Simulation summary

* Ti4GeB4N in R3m: r2SCAN heat of formation -1.17 eV/atom